First-principles data

| Compound | Symmetry | Functional | Theoretical density [g/cm^3] | Signed distance to the hull of all other phases (positive above) [meV per atom] | Cohesive energy per atom [eV/atom] |
|---|---|---|---|---|---|
| triclinic Al3Sn2F17 | P-1 | r2SCAN | 3.48 | 45 | 4.72 |